First-principles data

RPBE predicts that H₂ on clean Ru(0001) (coverage 0.99 per nm², intact) (remark: the same calculation in r2SCAN+rVV10 missed its lab check; partly dissociated, with a bond stretched by over 18%; at best metastable, as a reacted form is lower in r2SCAN+rVV10) has an adsorption energy (negative if bound) of -0.31 eV. HSE06-D3//r2SCAN+rVV10 gives NH₃ adsorbed on GaAs(100)-(2×2), ending in As dimers with one H each (coverage 0.78 per nm², intact) (remark: not checked against measurements) an adsorption energy (negative if bound) of -0.36 eV. rev-vdW-DF2 predicts that ZrCl₄ on TiN(111) terminated by a complete O layer in the following N positions, with H on one third of the O (coverage 1.08 per nm², intact) (remark: not checked against measurements; an idealized termination) has an adsorption energy (negative if bound) of -1.15 eV. ωB97M-V//r2SCAN+rVV10 gives acetylacetone (enol) adsorbed on α-cristobalite SiO2(101) with 2.4 OSiMe3 and 2.4 OH per nm² (coverage 0.61 per nm², intact) (remark: not checked against measurements; distant slab atoms move, so it may depend on the cell's size; one of several forms of this termination; at best metastable, as a reacted form is lower in r2SCAN+rVV10) an adsorption energy (negative if bound) of -0.81 eV. RPBE-D3//r2SCAN+rVV10 gives 3-hexyne adsorbed on amorphous Al2O3 with 7.2 OH per nm² (coverage 0.45 per nm², intact) (remark: not checked against measurements; one small patch, and a learned potential made the glass; the surface is metastable, as it has a lower form; a bond of the surface opens) an adsorption energy (negative if bound) of -0.91 eV. rev-vdW-DF2//r2SCAN+rVV10 predicts that bare m-HfO₂(1̄11) with adsorbed WCl₅ (coverage 0.76 per nm², intact) (remark: not checked against measurements) has an adsorption energy (negative if bound) of -3.16 eV. vdW-DF2 predicts that C₂H₆ on clean Ir(111) (coverage 0.98 per nm², intact) (remark: the same calculation in r2SCAN+rVV10 missed its lab check) has an adsorption energy (negative if bound) of -0.23 eV. r2SCAN+rVV10 gives Si(nPr)Cl3 adsorbed on Mo(110), with half a layer of O in threefold hollows (2×1) (coverage 0.89 per nm², intact) (remark: not checked against measurements; at best metastable, as a reacted form is lower in r2SCAN+rVV10) an adsorption energy (negative if bound) of -0.84 eV. RPBE//rev-vdW-DF2 predicts that CH3CHCH2 adsorbed on Si-terminated C54-TiSi2(111) (remark: the same calculation in rev-vdW-DF2 missed its lab check) has an adsorption energy (negative if bound) of 0.10 eV and a formation energy (against CH4(g) and H2(g)) of 3.14 eV. HSE06-D3//r2SCAN+rVV10 gives GaCl₃ on the Si(100)-(2×1):Cl surface, one Cl on every dimer atom (coverage 0.85 per nm², intact) (remark: not checked against measurements; counts from the monomer, though the vapour can be largely dimers) an adsorption energy (negative if bound) of -0.48 eV. rev-vdW-DF2//r2SCAN+rVV10 gives NF₃ on Cl-terminated Si₀.₅Ge₀.₅(100)-(2×1), with one Cl per dimer atom (coverage 0.82 per nm², intact) (remark: not checked against measurements; one random arrangement of the alloy; at best metastable, as a reacted form is lower in r2SCAN+rVV10) an adsorption energy (negative if bound) of -0.12 eV. r2SCAN+rVV10//rev-vdW-DF2 predicts that SiH₂Br₂(ads) on Mo₃Si(110) with Si termination (remark: the same calculation in rev-vdW-DF2 missed its lab check; some starts fell apart, so it may be short-lived) has an adsorption energy (negative if bound) of -1.78 eV and a formation energy (against HBr(g), SiH4(g) and H2(g)) of -3.38 eV. rev-vdW-DF2//r2SCAN+rVV10 gives GeH₄(ads) on β-Si₃N₄(0001), surface termination 6.0 OH/nm² + 6.0 NH/nm² (coverage 0.67 per nm², intact) (remark: not checked against measurements; the surface is metastable, as it has a lower form) an adsorption energy (negative if bound) of -0.21 eV. ωB97M-V//r2SCAN+rVV10 gives TiBr₄ on clean anatase TiO₂(101) (coverage 0.86 per nm², intact) (remark: not checked against measurements) an adsorption energy (negative if bound) of -1.77 eV. r2SCAN+rVV10//rev-vdW-DF2 gives CH3 adsorbed on Al-terminated θ-CuAl2(001) precovered with 4.1 CH3 per nm² (1.46 nm² cell) (remark: the same calculation in rev-vdW-DF2 missed its lab check on clean surfaces; the surface itself rearranges) an adsorption energy (negative if bound) of -2.33 eV and a change in adsorption energy from the clean surface (positive if weaker) of -0.23 eV. ωB97M-V//r2SCAN+rVV10 gives AlCl₃ over hydroxylated h-La₂O₃(0001) (hexagonal, 10.0 OH per nm²) (coverage 0.83 per nm², intact) (remark: not checked against measurements; partly dissociated, with a bond stretched by over 18%; one of several forms of this termination; counts from the monomer, though the vapour can be largely dimers; the surface is metastable, as it has a lower form; a bond of the surface opens) an adsorption energy (negative if bound) of -4.16 eV. vdW-DF2 predicts that AlMe2Cl adsorbed on Cu(100), with half a layer of Cl in fourfold hollows (c(2×2)) (coverage 0.99 per nm², intact) (remark: not checked against measurements; may include a relaxation of the slab itself; counts from the monomer, though the vapour can be largely dimers) has an adsorption energy (negative if bound) of -0.50 eV. rev-vdW-DF2 predicts that SiCl₃CH₃/IrSi(011), Si-terminated, axes b < a < c (remark: this method missed its lab check) has an adsorption energy (negative if bound) of -0.48 eV and a formation energy (against CH4(g), SiH4(g), HCl(g) and H2(g)) of -2.86 eV. rev-vdW-DF2 predicts that MoI3 adsorbed on Mo/Si-terminated tetragonal MoSi2(110) (remark: this method missed its lab check) has an adsorption energy (negative if bound) of -5.82 eV and a formation energy (against Mo(s), HI(g) and H2(g)) of -4.94 eV. r2SCAN+rVV10 gives MeSH adsorbed on W(110), with half a layer of O in threefold hollows (2×1) (coverage 0.88 per nm², intact) (remark: not checked against measurements; at best metastable, as a reacted form is lower in r2SCAN+rVV10) an adsorption energy (negative if bound) of -1.16 eV.